Q: What does r²SCAN give for ScMgPdZn (F-43m)?
A: The C11 is 122 GPa, the C12 is 76.8 GPa and the C44 is 57.0 GPa.